β-Si$_{3}$N$_{4}$(0001) (NH$_{2}$: 6.0 nm⁻², NH: 6.0 nm⁻²), band of the bend of CH bonded to two C and Ru (mixed with the C-C stretch of CH bonded to two C and Ru; the 2nd highest in wavenumber of 4 such; one mode per cell) at the reacting site after the step N-H* + Ru(EtCp)(dmpd) → N-Ru(EtCp)* + Hdmpd (dmpd = 2,4-dimethylpentadienyl), in-plane cell area of 1.5 nm² / GGA-PBEsol (remark: not checked against measurements; the product may have lower forms) / infrared intensity (per cell, field normal to the surface): 0.2 km/mol